{"formula": "monoclinic HfO₂", "case": "C–H defect pair (C_O–Hᵢ), charge +3, on the O site with 3 Hf at 2.04 to 2.14 Å, atom: Hf with 6 O at 2.04 to 2.17 Å and 1 C at 2.35 Å, 2.2 Å from the defect", "xc": "r2SCAN", "Bader charge of Hf (ground state) [e]": 2.57, "change in the Bader charge of Hf (from the perfect crystal) [e]": -0.08}
{"formula": "clean Cu(111) surface", "case": "reaction RuO4 → RuO3* + O* at a full inhibitor layer of butylamine (bound by BuNH2 → C4H10N* + ½ H2; 6.1 per nm²), at a gas pressure of 10 Pa, in a 1.48 nm² simulation cell", "xc": "transition-state theory on optB88-vdW//r2SCAN+rVV10", "remark": "not checked against measurements; from a constrained structure, not a true saddle; the adsorbed precursor is ionized, so this holds only at about one per cell; the rate leaves out the wait in a deeper state, so may be far too fast; the top may be a constrained point on the way into the layer; with estimated vibrations", "log10 of the net rate per site in s⁻¹, ignoring competing reactions (150 °C)": -11.1, "log10 of the net rate per site in s⁻¹, ignoring competing reactions (250 °C)": -8.9, "log10 of the net rate per site in s⁻¹, ignoring competing reactions (350 °C)": -7.3}
{"formula": "interstitial vanadium inside the layer in free-standing monolayer 2H-WSe2", "xc": "r2SCAN+rVV10", "remark": "the same atoms are lower as another defect; not checked against measurements", "binding energy of the free neutral atom to the sheet (positive if bound) [eV]": 1.59}
{"formula": "wurtzite GaN", "sg": "P63mc", "case": "Al on Ga's site next to interstitial F, charge +1, Cs symmetry, local vibrational mode: the 6th highest of 7, in a phonon gap", "xc": "r2SCAN", "remark": "its lab check passed, but had no case like this", "harmonic wavenumber [cm-1]": 402}
{"formula": "gaseous AsHBr2", "case": "name: dibromoarsine", "xc": "ωB97M-V without VV10//ωB97X-D3(BJ)", "remark": "not checked against measurements", "mean static electronic polarizability [Å³]": 11.5}
{"formula": "cubic Si", "sg": "Fd3̄m", "case": "tensile loading in the [210] direction, uniaxial stress state", "xc": "RPBE", "true tensile stress (at 1% tensile strain) [GPa]": 1.42, "true tensile stress (at 2.5% tensile strain) [GPa]": 3.50, "true tensile stress (at 5% tensile strain) [GPa]": 6.80, "true tensile stress (at 7.5% tensile strain) [GPa]": 9.89, "true tensile stress (at 10% tensile strain) [GPa]": 12.6, "true tensile stress (at 12.5% tensile strain) [GPa]": 15.0}
{"formula": "isolated neutral Al–W atom pair", "case": "lowest electronic state found, classical scattering, repulsive part of the potential, vs. center-of-mass energy", "xc": "scalar-relativistic MP2", "remark": "not checked against measurements", "momentum-transfer cross section (at 100 eV) [Å²]": 3.90, "momentum-transfer cross section (at 300 eV) [Å²]": 2.36}
{"formula": "Al(CH3CH(CH2)CH3)Cp adsorbed on Al-terminated Al3Ta(110)", "xc": "RPBE//rev-vdW-DF2", "remark": "the same calculation in rev-vdW-DF2 missed its lab check", "formation energy (against Al(s), CH4(g) and H2(g)) [eV]": 9.74}
{"formula": "amorphous In-Ga-Zn-O (In:Ga:Zn = 3:2:1)", "case": "O atom (bonded to 3 In and 1 Ga; 2.63 Å from the defect) at an O vacancy holding one H (charge -1; as H on metal; the missing O was bonded to 2 In and 2 Ga; nearest metals In at 2.0 Å, In at 2.3 Å, Ga at 2.3 Å, Ga at 2.3 Å and In at 2.9 Å)", "xc": "LAK on r2SCAN geometries", "remark": "such values missed their lab check; a learned potential made the glass; it may ionize in a larger cell; metals trap two of the electrons, and in HSE06 such forms are almost never as stable as charge +1", "quadrupole coupling C_Q of ¹⁷O [MHz]": 2.03}
{"formula": "amorphous In-Zn oxide (In:Zn = 1:3)", "case": "In atom (bonded to 5 O at 2.00 to 2.25 Å), defect-free, quenched sample 2", "xc": "LAK on r2SCAN geometries", "remark": "such values missed their lab check, which had only other elements; a learned potential made the glass", "quadrupole coupling C_Q of ¹¹⁵In [MHz]": -311}
{"formula": "beta-Ga₂O₃", "sg": "C2/m", "case": "Co substituting for Ga (Co_Ga), charge +1, spin 1/2, on the Ga site with 6 O at a mean 2.00 Å, about Cs symmetry, nucleus: Co with 6 O at 1.84 to 1.95 Å, part of the defect and with the most spin", "xc": "PBEsol on HSE06 geometries", "remark": "transition-metal guests' couplings missed their lab check; the orbital term is left out, and may be large", "isotropic ⁵⁹Co hyperfine coupling a [MHz]": -99.9, "axial ⁵⁹Co hyperfine coupling b (A∥ = a + 2b) [MHz]": -124}
{"formula": "layered hexagonal (held flat) GaN with Gd on 25% of the cation sites", "case": "stress-free, one quasi-random Ga36Gd12N48 cell", "xc": "PBEsol", "remark": "not checked against measurements", "energy relative to the wurtzite phase [meV per formula unit]": 306.5}
{"formula": "gaseous MoO2Cl(OMe)⁻", "case": "doublet, anion of: chloro(methoxo)dioxomolybdenum", "xc": "ωB97X-D3(BJ)", "shortest Mo-O distance (center to ligand) [Å]": 1.709, "longest Mo-O distance (center to ligand) [Å]": 1.948, "Mo-Cl distance [Å]": 2.376, "smallest Cl-Mo-O angle [degrees]": 94, "largest Cl-Mo-O angle [degrees]": 112, "smallest O-Mo-O angle [degrees]": 110}
{"formula": "Mo(NH)Cl₂* → MoNCl₂* + H* on the Mo/N-terminated β-Mo₂N(001) surface", "xc": "harmonic transition-state theory on r2SCAN+rVV10//rev-vdW-DF2", "remark": "the same calculation in rev-vdW-DF2 missed its lab check on barriers; the barrier may be too low, as DFT didn't follow the whole path", "log10 of the forward rate constant in s⁻¹ (200 °C)": 4.1, "log10 of the forward rate constant in s⁻¹ (300 °C)": 5.6, "log10 of the forward rate constant in s⁻¹ (400 °C)": 6.6, "log10 of the backward rate constant in s⁻¹ (300 °C, per site at unit coverages)": 4.3}
{"formula": "surface reaction BHF₂_ads → BHF_ads + F_ads on single-crystal W(110)", "xc": "RPBE//rev-vdW-DF2", "remark": "not checked against measurements", "reaction energy (each species adsorbed separately) [eV]": -0.35}
{"formula": "gaseous RhCl⁻", "case": "doublet, anion of: rhodium monochloride", "xc": "PBE0-D3(BJ)//ωB97X-D3(BJ)", "electronic energy of the quartet relative to the doublet [eV]": 0.07}
{"formula": "unpassivated a-Al₂O₃ slab without adsorbates", "case": "reaction Hf(NMe2)4 → Hf(NMe2)3* + NMe2* (Hf(NMe2)4 = tetrakis(dimethylamido)hafnium) at a full inhibitor layer of (dimethylamino)trimethylsilane (bound by SiMe3(NMe2) → SiC4H12N* + CH3*; 0.9 per nm²), slab cell with a surface area of 1.11 nm²", "xc": "r2SCAN+rVV10", "remark": "not checked against measurements; an unconfirmed saddle; one patch of a glass that a learned potential made", "transition-state energy (relative to the separated reactants) [eV]": 0.25, "activation barrier (from the adsorbed state) [eV]": 1.35}
{"formula": "the reaction Rh(PF3)3* → Rh(PF3)2* + PF3* on Al/Rh-terminated RhAl(110)", "xc": "rev-vdW-DF2", "remark": "this method puts whole depositions too far uphill", "reaction energy (each species adsorbed separately) [eV]": -0.77}
{"formula": "added magnesium atom in amorphous SiO₂ with OH/Si = 1/6", "case": "Fermi energy at midgap", "xc": "r2SCAN+rVV10 on r2SCAN geometries", "remark": "not checked against measurements; the glass is a bond-switching model", "most stable charge state [e]": 2}
{"formula": "pristine TiN(100)", "case": "reaction Ru(C6H6)(chd) → Ru(chd)* + C6H6* (Ru(C6H6)(chd) = (benzene)(1,3-cyclohexadiene)ruthenium) at a full inhibitor layer of bis(dimethylamino)dimethylsilane (bound by SiMe2(NMe2)2 → SiC4H12N* + C2H6N*; 1.1 per nm²), less one molecule per cell,, at a gas pressure of 10 Pa, in a 1.78 nm² simulation cell", "xc": "transition-state theory on rev-vdW-DF2//r2SCAN+rVV10", "remark": "not checked against measurements; a by-product's leaving isn't counted; from a constrained structure, not a true saddle; with estimated vibrations", "log10 of the net rate per site in s⁻¹, ignoring competing reactions (150 °C)": 1.3, "log10 of the net rate per site in s⁻¹, ignoring competing reactions (250 °C)": 0.9, "log10 of the net rate per site in s⁻¹, ignoring competing reactions (350 °C)": -0.2}
{"formula": "electron-induced heterolytic cleavage IrBr₂ → IrBr⁺ + Br⁻ in the gas phase", "xc": "r2SCAN-D4//ωB97X-D3(BJ)", "remark": "not checked against measurements", "thermochemical threshold energy at 0 K [eV]": 9.13}
{"formula": "Au_6 cluster on monolayer WS₂", "case": "lowest-energy isomer identified, without surface reaction", "xc": "HSE06+D3(BJ)//r2SCAN+rVV10", "remark": "the same calculation in r2SCAN+rVV10 missed its lab check; the flat form isn't level", "binding energy per atom against isolated adatoms (positive if bound) [eV]": 1.43, "binding energy per atom against free atoms (positive if bound) [eV]": 2.32, "energy to split into adsorbed clusters of 4 and 2 atoms [eV]": 1.72}
{"formula": "GaF3(01-12) at its fivefold site", "case": "vacancy left by removing a top Ga atom (originally bonded to 5 F) and 3 F, 2.01 nm² cell", "xc": "r2SCAN+rVV10", "remark": "not checked against measurements", "change in energy once the other metal atoms can change sites [eV]": -0.32}
{"formula": "thiophene adsorbed on Co(0001), with a full layer of H in fcc hollows", "case": "coverage 1.19 per nm², reacted: C4H6S (with H2 from the surface, on Co)", "xc": "rev-vdW-DF2", "remark": "not checked against measurements; other products may be lower", "reactive adsorption energy from the gas (negative if exothermic) [eV]": -0.53}
{"formula": "aqueous half-reaction [Ir(NH3)4(H2O)2]⁴⁺ + e⁻ ⇌ [Ir(NH3)4(H2O)2]³⁺", "xc": "PBE0-D3(BJ)/SMD//B3LYP-D4 with no outer waters and a literature proton hydration energy", "remark": "the same calculation in ωB97M-V/SMD missed its lab check; the method's mean absolute error on like measurements is 0.38 V", "standard reduction potential vs SHE [V]": 2.79}
{"formula": "C atom occupying a grain-boundary interstice in hcp Ru, asymmetric 86° boundary, (8 9̄ 1 5)/(4 3̄ 1̄ 1̄5)", "case": "site at rank 1 of 84 in descending stability according to a machine-learned interatomic potential, solute atoms per area 0.97 nm⁻²", "xc": "r2SCAN", "remark": "not checked against measurements", "segregation energy from its most stable site in bulk Ru (negative if bound) [eV]": -1.64}
{"formula": "HfCl₄ on GaAs(110) where each outermost Ga holds one OH and each outermost As holds one H", "case": "molecular adsorption, coverage 0.74 nm⁻²", "xc": "r2SCAN+rVV10", "remark": "the surface is metastable, as it has a lower form; at best metastable, as a reacted form is lower in r2SCAN+rVV10", "shortest bond from adsorbate Hf to surface O [Å]": 2.22, "largest change in Hf-Cl bond length on adsorption [Å]": 0.187}
{"formula": "amorphous-phase InGaZnO₄", "case": "O atom (bonded to 1 In and 2 Ga; 4.00 Å from the defect) at interstitial H (charge +1; as a hydroxyl; nearest metals Zn at 2.5 Å, Zn at 2.5 Å, In at 2.6 Å, Zn at 2.7 Å and Ga at 3.1 Å)", "xc": "r2SCAN", "remark": "not checked against measurements; a learned potential made the glass; includes a lasting rearrangement of the glass; without the cell's charged background, about 0.2 eV higher per unit of positive charge; with the core hole its sign may differ", "initial-state O 1s binding-energy shift (relative to its element's mean in the defect-free film) [eV]": 0.15, "initial-state O 1s binding-energy shift (relative to the same atom without the defect) [eV]": 0.05}
{"formula": "hexagonal La₂O₃", "sg": "P3̄m1", "case": "missing La atom (v_La), total spin moment of 1 μB in the 0 charge state and 0 μB in the -1 charge state, with a metastable structure in the -1 charge state", "xc": "HISS", "remark": "the same atoms are lower as another defect; the host also self-traps holes; such barriers missed their lab check, and real ones can be far lower", "Marcus capture barrier (hole capture at charge -1) [eV]": 0.00}
{"formula": "dissociation AlI* → Al* + I* on Al/Ir-terminated IrAl(110)", "xc": "rev-vdW-DF2", "remark": "this method puts whole depositions too far uphill", "reaction energy (each species adsorbed separately) [eV]": 0.22}
{"formula": "H₂O adsorbed on a bare MgO(100) slab", "case": "molecular adsorption, coverage 0.71 nm⁻²", "xc": "RPBE-D3//r2SCAN+rVV10", "adsorption energy (negative if bound) [eV]": -0.56}
{"formula": "S substituting for Mo at the coincidence interface of tetragonal MoSi2(110) with Ti-terminated TiN(111)", "case": "one solute atom per 0.71 nm², matched at 4:9 surface cells, rotated by 0.1°, TiN strained by 0.9% and 0.6%", "xc": "r2SCAN", "remark": "this method missed its lab check; an idealized interface, with no sites tried inside the TiN; the conductor would break within itself first", "Rice-Wang change in the work of separation per solute atom (negative if embrittling) (solute on the MoSi2 fracture surface) [eV]": -2.35, "change in the work of separation per area (solute on the MoSi2 fracture surface) [J/m²]": -0.53}